Simulation summary

transition-state theory on rev-vdW-DF2//r2SCAN+rVV10 gives the reaction O-H* + HfI4 → O-HfI3* + HI on amorphous Al2O3 surface with an OH density of 7.2 nm⁻² (lateral cell area 1.11 nm², under 10 Pa of gas) (remark: this method missed its lab check on sticking probabilities; a higher saddle may lie on the way; a lower path may exist; includes a surface proton's move; one patch of a glass that a learned potential made; other bonds change too; the slab has a lower form) a log10 of the net turnover frequency in s⁻¹ at 150 °C, neglecting competing reactions of 3.6, a log10 of the net turnover frequency in s⁻¹ at 250 °C, neglecting competing reactions of 3.9, a log10 of the net turnover frequency in s⁻¹ at 350 °C, neglecting competing reactions of 3.9 and a log10 of the net turnover frequency in s⁻¹ at 450 °C, neglecting competing reactions of 3.9.